Calculated properties

PET-OMat-S+D3(BJ) (machine-learned potential) run on In6Se3Te2S in Cm finished: bulk modulus = 26 GPa
DFT-PBE run on Cd2TeS in P-4m2 finished: bulk modulus = 43 GPa